When the (110) face of pyrochlore bismuth platinate is calculated with DFT-r2SCAN, the surface energy is 1.11 J/m2.